HSE06 gives ordered LaNi4Si0.5Ge0.5 in #71 a density of states within about 0.4 eV of the Fermi level of 0.413 states/eV per atom and an energy of mixing from LaNi4Si and LaNi4Ge in the Cmmm structure of -0.405 meV/atom.

r2SCAN predicts that HfFeIrIn in #216 ((110) in-plane biaxial strain of +2.4%, no out-of-plane cell relaxation) has a lowest optical phonon at the zone centre (negative if imaginary) of 142.7 cm⁻¹.